Task: estimate the PBEsol result for AlN (-2.4% (10-10) biaxial strain, out-of-plane dimension fixed).
Answer: static dielectric constant ε_0 8
Measurements on unstrained AlN (P63mc) find a static permittivity of 8.9.

Q: What does PET-OMat-S (machine-learned potential) give for Sr2FeOsO6 [#225]?
A: The G_VRH is 77.76 GPa, the Young's modulus (Voigt–Reuss–Hill average) is 198.2 GPa, the C11 is 254.5 GPa, the C12 is 92.06 GPa, the C44 is 75.55 GPa and the VRH Poisson's ratio is 0.274.

Q: What does PET-MAD-S 1.6 (machine-learned potential) give for Cu2O [#224] ((110)-plane biaxial strain: +0.8%)?
A: The elastic strain energy is 0.230 meV per atom and the avg. in-plane stress (+ = tension) is 0.382 GPa.

Q: What does PET-OMAD-S (machine-learned potential) give for V4AlSiC2 [Pm] (at 20 GPa)?
A: The volume per atom is 10 Å³/atom.

Q: What does PBE+D3(BJ) give for Sb2Sr2CaCu2O8 [#139]?
A: The volume per atom is 14 Å³/atom.

Q: What does PBEsol give for Pb2ZrSnO6 [#38] ((001)-plane biaxial strain: -2%) (remark: doubtful)?
A: The elastic strain energy is 8.434 meV per atom.

Q: What does PBE give for Si3CGe2 [#44] (-1% uniaxial deformation along [010])?
A: The volume per atom is 17 Å³/atom.

Q: What does PBEsol give for GaAlBi2 [R3m] (remark: doubtful)?
A: The N(E) within ~0.2 eV of E_F is 0.052 states/eV per atom.

Q: What does PBE give for Mg [#166]?
A: The volumetric mass density is 1.761 g/cm^3, the average nearest-neighbour interatomic distance is 3.184 angstrom, the lattice parameter a is 3.184 angstrom, the lattice parameter c is 23.50 angstrom and the d_min(Mg–any atom) is 3.184 angstrom.
Experiment gives Mg (HCP, P63/mmc) a density of 1.74 g/cm³ (298 K).

Task: estimate the PBEsol result for GaAl7N8 [#25].
Answer: lattice parameter a 3.107 angstrom, cell parameter along the b axis 6.213 angstrom, lattice parameter c 8.779 angstrom, volumetric mass density 3.632 g/cm^3 and average nearest-neighbour interatomic distance 1.896 angstrom

Q: What does PBE give for InAl3P2As2 [#6] ((001)-plane biaxial strain: +0.8%) (remark: doubtful)?
A: The one-third of the trace of the high-frequency dielectric tensor is 9.810 and the isotropically averaged refractive index n(λ → ∞) is 3.132.

Q: What does r²SCAN give for a sheet of BSb?
A: The EA is 4.2 eV.